Computed values

r2SCAN+rVV10 run on Cd3 I2 Te2 in P-4m2, #115 finished: electron effective mass = 0.18 m_e